Calculated properties

Compound & Space group & Case & Functional & Calculated band gap [eV] \\
\hline
Sc2Ni6B & Fm-3m & +0.8% uniaxial strain along [110] & HSE12s & 0.00 \\
B$_{4}$PAsBiSb & Pm & - & r²SCAN0 & 1.63 \\